First-principles data

| compound | symmetry | case | theory | remark | ⁶³Cu principal hyperfine coupling constant (smallest in magnitude) [MHz] | principal value of A(⁶³Cu) with the second-largest magnitude [MHz] | largest-magnitude principal value of the ⁶³Cu hyperfine tensor [MHz] | core-shell contribution to the ⁶³Cu isotropic HFCC [MHz] |
|---|---|---|---|---|---|---|---|---|
| monoclinic HfO2 | P21/c | N on O's site next to interstitial Cu, charge +1, spin 1/2, on the O site with 3 Hf at a mean 2.08 Å, about C1 symmetry, nucleus: Cu with 1 N at 1.90 Å, 3 O at 1.94 to 1.95 Å and 2 Hf at 2.52 to 2.54 Å, part of the defect and with the most spin | HSE06 hybrid DFT | transition-metal guests' couplings missed their lab check; much of the isotropic part may be the PAW potential's error; the orbital term is left out, and may be large | -6.24 | -15.4 | -710 | -168 |
| rutile germanium dioxide | P42/mnm, #136 | Ge-site Cu (CuGe), charge +1, spin 2, about C2v symmetry, nucleus: Cu with 6 O at 1.90 to 1.98 Å, part of the defect and with the most spin | HSE06 hybrid DFT | transition-metal guests' couplings missed their lab check; much of the isotropic part may be the PAW potential's error; the orbital term is left out, and may be large | -144 | -159 | -177 | -84.7 |